1. WN (P6_3mc), (0001) biaxial strain, ε = -3.6%: PBEsol lattice strain perpendicular to the (0001) planes 2.502 %
2. NbZr3Se8 (Pmm2): GFN1-xTB (tight binding) (remark: doubtful: it relaxed to a cell whose proportions differ from the given one's by over 8%) lowest zone-centre optic mode frequency (negative when imaginary) -46.46 cm⁻¹
3. B2 RuAl: LDA+SOC density of electronic states g(E) within roughly 0.2 eV on either side of the Fermi level 0.777 states/eV per atom, ⟨vF⟩ 5.572 10⁵ m/s
4. Ga4AsSb3 (R3m), +4.5% biaxial strain in the (0001) plane, other dimensions held: PBE+D3(BJ) half-trace of the in-plane stress tensor (compression negative) 4.745 GPa
5. ordered Mg0.5Zn0.5Se (P3m1): PBEsol+U C13 36.59 GPa, C33 95.13 GPa, C44 15.43 GPa, VRH Poisson's ratio 0.344, polycrystalline longitudinal elastic wave velocity vl 4.346 km s⁻¹, speed of sound (shear waves, polycrystal) 2.121 km s⁻¹
6. ordered LiTa0.5Nb0.5O3 (C2), (100) biaxial strain, ε = +1%: PBE0@PBE calculated E_gap 6.52 eV
7. LuVB2O6 (R-3): PBE+U ΔEf -3.15 eV/atom
8. LiC (Immm), (001) biaxial strain, ε = +3%: HSE06@PBE calculated direct gap Eg,dir 4.819 eV